First-principles data

[optB88-vdW] AuZr2C (space group P6_3/mmc, No. 194), neutral Zr-site vacancy (V_Zr), vs. pure elements, 32 atoms/cell (remark: doubtful: it includes the strain energy of another functional's geometry): defect formation energy = 4.22 eV
[r²SCAN+D3(BJ)-ATM] In6Pd4Sr(100) (space group I-42m, No. 121), 10.5 Å thick: E_vac − E_F = 4.19 eV
[B3LYP] Sn2Rb2O3 (space group R-3m, No. 166), Bi-for-Sn substitution (Bi_Sn), doped with 12.5% bismuth: computed largest energy gap near the Fermi level = 1.262 eV, computed ε(lowest unoccupied) − ε(highest occupied) = 0.000 eV
[r²SCAN] Zn5SSe3Te (space group R3m, No. 160), As-for-S substitution (As_S), 1 out of 4: substitution energy = 1.93 eV
[r²SCAN+D3(BJ)] WNbS3Te (space group Pm, No. 6), neutral S-site vacancy (V_S) (site 3 of 3), vs. pure elements, 36 atoms/cell: defect formation energy = 3.41 eV
[HISS] Mn4YSi2(100) (space group Cmmm, No. 65), 9.6 Å thick: E_vac − E_F = 4.02 eV
[HSE06+D3(BJ)] TaWS2Se2 (space group Cm), sheet, 2 layers: density of states within about 0.2 eV of the Fermi energy = 0.318 states/eV per atom
[HSE06] Al2In3AsSb4(100) (space group I-4m2, No. 119), 4.5 Å thick: computed minimum vertical band gap = 1.211 eV